Calculated properties

Compound; Space group; System; Functional; Result
FeNiMn2O6; R3; on the lattice of FeNiTi2O6; DFT-r2SCAN; "mean NN distance 1.965 Å; Mn-site bond length averaged over the 6 nearest neighbours 1.950 Å"
rhombohedral KNbO3; R3m; -4.5% biaxial strain in the (11-20) plane, other dimensions held; DFT-HSE06; "mean NN distance 2.032 Å; minimum first-shell distance around Nb 1.873 Å; longest Nb–X distance (X = first-shell neighbor) 2.059 Å"